Computed values

At the RPBE//rev-vdW-DF2 level, the reaction CH3CH2CH2C* → CH3CH2CHC* + H* on Ni/Si-terminated NiSi(111) (remark: not checked against measurements) shows a reaction energy with each species adsorbed separately of -0.19 eV.
At the optB88-vdW//rev-vdW-DF2 level, CH3Br* → CH3* + Br* on the Si-terminated (10-11) surface of hexagonal MoSi2 (remark: not checked against measurements; the surface itself rearranges) shows a reaction energy with each species adsorbed separately of -1.78 eV.
According to rev-vdW-DF2, the reaction MoO2(acac)2* + O* → MoO2(CH3C(O)CHC(CH2)O)(acac)* + OH* on Mo(111) (acac: acetylacetonate) (remark: this method puts whole depositions too far uphill) has a reaction energy with each species adsorbed separately of -0.64 eV.
At the rev-vdW-DF2 level, loss of one H atom from adsorbed CH3CHCH to the surface, forming CH2CHCH* and H*, on Al-terminated RuAl(100) (remark: not checked against measurements) shows a reaction energy with each species adsorbed separately of 0.10 eV.
According to r2SCAN+rVV10//rev-vdW-DF2, the reaction cyclo[CCCHCHCH]* → cyclo[CCCCHCH]* + H* on Al/Ir-terminated IrAl(110) (remark: not checked against measurements) has a reaction energy with each species adsorbed separately of 1.16 eV.
According to optB88-vdW//rev-vdW-DF2, MoF6(a) + Si(a) → MoF5(a) + SiF(a) on Mo3Si(110) (Si-terminated) (remark: this method puts whole depositions too far uphill) has a reaction energy with each species adsorbed separately of -1.09 eV.
At the optB88-vdW//rev-vdW-DF2 level, the transfer of one H atom from adsorbed C6H6 to the Ru(10-11) surface to leave adsorbed cyclo[CCHCHCHCHCH] (remark: not checked against measurements) shows a reaction energy with each species adsorbed separately of -0.01 eV.
According to RPBE//rev-vdW-DF2, the reaction AlCpCl* → AlCl* + (Cp)* on Al/Rh-terminated RhAl(110) (remark: this method puts whole depositions too far uphill) has a reaction energy with each species adsorbed separately of -0.11 eV.
According to ωB97M-V//r2SCAN+rVV10, the reaction O-H* + SiMe3(NHSiMe3) → O-SiMe3* + SiMe3(NH2) (SiMe3(NHSiMe3) = hexamethyldisilazane) on methylated amorphous SiO2 (a model of SiOCH), with 2.8 Si-CH3 and 1.4 OH per nm² (1.45 nm² cell) (remark: not checked against measurements; one patch of a glass that a learned potential made; the slab may have a lower form) has a reaction energy to the adsorbed products, relative to the separated reactants of -1.34 eV, a reaction energy including product desorption, relative to the separated reactants of -0.84 eV and an E_des of the gaseous product of 0.50 eV.
At the r2SCAN+rVV10 level, the reaction acetone → C3H5O* + H* (by C-H scission) on clean W(110) surface (1.13 nm² periodic slab model) (remark: not checked against measurements) shows a reaction energy from the separated reactants to the adsorbed products, with the surface annealed of -2.92 eV.
At the HSE06-D3(BJ)//r2SCAN+rVV10 with a ωB97M-V cluster correction level, the reaction Cl* + H* → HCl(g) (recombinative desorption) at the two atoms of one dimer (Ge-Cl and Ge-H) on otherwise H-covered Si(001)-2×1, with its top three layers of Ge (2.36 nm² simulation cell) (remark: not checked against measurements) shows a net reaction energy to the desorbed, separated products of 2.14 eV, a ΔEr to the adsorbed product state, prior to desorption of 1.81 eV and a desorption energy of the gas-phase product of 0.33 eV.
At the r2SCAN+rVV10//rev-vdW-DF2 level, the reaction CH3OH* → CH3O* + H* on Si-terminated C49-TiSi2(021) (axes a < c < b) (remark: not checked against measurements) shows a reaction energy with each species adsorbed separately of -1.61 eV.
According to RPBE//rev-vdW-DF2, the reaction Cu(CH3)* + H* → Cu* + CH4* on Cu(111) (remark: this method puts whole depositions too far uphill) has a reaction energy with each species adsorbed separately of -0.70 eV.
According to rev-vdW-DF2//r2SCAN+rVV10, the reaction NH3(g) + H* → NH2* + H2(g) (exchange with a surface group; the two bonds swap partners) at a surface C atom at a step's edge on hydrogen-terminated 4H-SiC (0001) with bilayer-height steps (2.62 nm² simulation cell) (remark: not checked against measurements) has an E_rxn (separated products vs. separated reactants) of 1.33 eV.
At the optB88-vdW//rev-vdW-DF2 level, the reaction tmeda* + O* → CH3N(CH3)CH2CHN(CH3)CH3* + OH* on Ni(111) (tmeda: tetramethylethylenediamine) (remark: not checked against measurements) shows a reaction energy with each species adsorbed separately of 0.04 eV.
According to r2SCAN+rVV10//rev-vdW-DF2, dissociation of adsorbed Si3H8 into adsorbed SiH3SiHSiH3 and an adsorbed H atom on Si-terminated IrSi(011) (axes b < a < c) (remark: not checked against measurements; an adsorbate has partly split) has a reaction energy with each species adsorbed separately of -2.49 eV.